Computed values

When MnF2 (P42/mnm) is measured, the thermal conductivity is 7.7 W/(m K) (single crystal, along a, 300 K). Boltzmann equation in r²SCAN gives MnF2 [Pa-3] (temperature: 300) (remark: without scattering by spins) a κl,avg (300 K, phonon BTE, r2SCAN) of 3.42 W m⁻¹ K⁻¹, a smallest principal value of the lattice thermal conductivity tensor at 300 K from the Boltzmann transport equation with r²SCAN of 3.42 W m⁻¹ K⁻¹ and an anisotropy factor κ_lat(max)/κ_lat(min) at T = 300 K from the BTE with the r2SCAN meta-GGA of 1.00.
r²SCAN+rVV10 predicts that SbAsTe₃ [C2/m, monoclinic] has a compression modulus of 26 GPa.
r²SCAN gives La₂IrSi [Amm2, orthorhombic] a net spin moment of 0.00 Bohr magnetons per atom.
r²SCAN predicts that Mg₂Re₂Te₅ [R3̄, rhombohedral] has a compression modulus of 16 GPa.
r²SCAN gives the (21-31) surface of K4Zn7Sn6Sb10 [R3m] (remark: may be polar) a specific surface energy of 0.45 J/m2.
Experimentally, Fe0.75Rh0.25 (alloy) has a saturation moment per atom of 2.39 μB (0 K). revTPSS predicts that Fe₃Rh [Fm3̄m, cubic] has a net spin moment of 2.31 Bohr magnetons per atom.
r²SCANh predicts that Bi₈Zr₃Ti₅O₂₈ [P1, triclinic] has a static dielectric constant ε0 of 47.2.
r²SCAN predicts that the (100) face of Sc₂Zr₂GeO₆(BO₃)₂ [C2, monoclinic] has a specific surface energy of 1.18 J/m2.
r²SCAN predicts that the (001) face of CuNi₆O₁₂ [I4̄m2, tetragonal] has an E_vac − E_VBM of 6.08 eV.
Boltzmann equation in PET-MAD, on a structure that the potential relaxed and DFT didn't, with Al's mass set to 69.7 gives ZnAl₃ON₃ [P3m1, trigonal] (temperature: 300, grain: 20, mass of: Al, mass: 69.7) a wave-like tunneling fraction of κL at 300 K from the Boltzmann transport equation with a machine learning potential and one element's atomic mass altered of 0.00 %, a Γ_4ph/Γ_total of heat-carrying modes (300 K, MLIP-based BTE, modified mass for one element) of 5.0 %, a κ-weighted median phonon MFP at 300 K with mass substitution on one element (Boltzmann transport, ML force field) of 178.9 nm, an a-axis lattice thermal conductivity at 300 K (BTE, machine-learned potential, atomic mass of one element modified) of 95.03 W m⁻¹ K⁻¹, a MLIP-based phonon thermal conductivity in the b direction at 300 K from Boltzmann transport theory with one element's mass artificially altered of 95.03 W m⁻¹ K⁻¹ and a lattice thermal conductivity along the c axis at 300 K (BTE, machine-learning potential) with the atomic mass of one element changed of 50.54 W m⁻¹ K⁻¹.
r²SCAN predicts that Cu₅Te₄ [Amm2, orthorhombic] has a Fermi velocity (RMS average) of 5.63 10⁵ m/s, an unscreened plasma frequency along a of 4.61 eV, an unscreened plasma frequency along b of 4.34 eV and a plasma frequency along the c axis of 2.77 eV.
r²SCAN predicts that Si₃P₄ [C2/m, monoclinic] has a G-modulus of 28 GPa and an E-modulus of 63 GPa.
r²SCAN+D4 gives Pt3Te2 [C2/m] a ΔEf of -0.23 eV per atom.
As measured, HfO2 (Pnma) has a bulk modulus of 340 GPa (PbCl2 type). r²SCAN predicts that hafnium(IV) oxide [Pnma, orthorhombic] has a compression modulus of 179 GPa.
r²SCAN gives the (110) face of Ag₂Zn₂ThSiO₄(AsO₄)₂ [C2/c, monoclinic] a specific surface energy of 0.60 J/m2.
GGA-PBEsol predicts that the (0001) surface of Ba2LaAs2Cl [P-3m1] has a specific surface energy of 0.33 J/m2.